## In₄AlAsBi₄ (R3m)
r2SCAN results
density: 6.596 g/cm³
mean distance to the nearest neighbour: 2.791 Å
lattice constant a: 4.634 Å
lattice constant c: 56.74 Å
mean distance from the Bi site to its 4 nearest neighbours: 2.865 Å

## CaMg₂Ga₂N₄ (Cm), at the lattice parameters of CaMg₂Al₂N₄
PBEsol results
remark: without LO-TO splitting
highest zone-center phonon frequency: 773 cm⁻¹

## LiAs₃O₈ (C2/m)
PBEsol results
mean electron effective mass: 0.55 electron masses

## Ge3Si (P-4m2), at 2 GPa
HSE06 results
calculated band gap: 1.04 eV

## KDyTe₂ (R-3m)
PBEsol+SOC results
net magnetic moment: 1.20 μB per atom

## Na2HfWO6 (R-3)
r²SCAN+D3(BJ) results
remark: without LO-TO splitting
highest zone-center phonon frequency: 946 cm⁻¹

## HfIr₂Ga (Fmmm)
r2SCAN results
volume: 15.6 Å³ per atom

## AgCuHgSnTe₄ (I-4), pressure: 8 GPa
HSE06 results
calculated band gap: 0.55 eV

## CuScCl₄ (I-4)
PET-OMAD-S (machine-learned potential) results
shear modulus (Hill average): 4.78 GPa
Young's modulus (Hill average): 10.97 GPa
elastic constant C11: 9.58 GPa
elastic constant C12: 0.15 GPa
elastic constant C13: 4.46 GPa
elastic constant C33: 12.42 GPa

## ScNi₂Pb (Fm-3m)
PBEsol results
formation energy: -0.33 eV per atom

## GaAl₃BAs₅ (R3m), (0001) biaxial strain, ε = -1.5%
r²SCAN+D3(BJ)-ATM results
calculated band gap: 0.59 eV

## Ag6In (C2/m)
r²SCAN+SOC results
formation energy: -0.03 eV per atom

## Ti3Bi2 (R-3m)
r2SCAN results
density of states within about 0.2 eV of the Fermi level: 0.689 states/eV per atom

## MgHgSn₂P₄ (I-4), uniaxially strained by -1.6% along [001]
MACE-MPA-0 (machine-learned potential) results
remark: without LO-TO splitting
highest zone-center phonon frequency: 346 cm⁻¹

## GaB₂N₂P (I-4m2), pressure: 9 GPa
HSE06 results
calculated band gap: 1.83 eV

## TlGa₃Al₂As₆ (P3m1), at the lattice parameters of TlGa₃Al₂P₆
HISS results
calculated smallest direct gap: 1.218 eV

## Ba₂NiCu (Amm2)
MACE-MPA-0 (machine-learned potential) results
remark: doubtful: it relaxed to a cell whose proportions differ from the given one's by over 8%
bulk modulus: 12 GPa

## Ru₂InSn (P4/mmm)
PBEsol results
elastic constant C33: 303.5 GPa
elastic constant C44: 93.64 GPa
Drude plasma energy (mean over directions): 5.562 eV
Drude plasma energy (in the basal plane): 5.532 eV
Drude plasma energy (along c): 5.622 eV
resistivity times mean free path, ρλ (mean over directions): 12.05 10⁻¹⁶ Ω m²

## TiTaIn₂ (P4/mmm)
r2SCAN results
density of states within about 0.2 eV of the Fermi level: 0.560 states/eV per atom

## Ag₇In (Fm-3m)
HSE06 results
bulk modulus: 87 GPa

## Mo₃Rh (Pm-3n)
HSE06 results
remark: doubtful: it includes the strain energy of another functional's geometry
formation energy: 0.05 eV per atom

## HfNbNiSi₃ (Amm2)
PBEsol results
lowest optical phonon at the zone centre (negative if imaginary): 126.8 cm⁻¹

## Sr₂CdO₂Br₂ (C2/m)
r2SCAN results
mean electron effective mass: 0.39 electron masses

## NbAuAl (P-6m2)
PBEsol results
resistivity at 300 K: 50.0 μΩ cm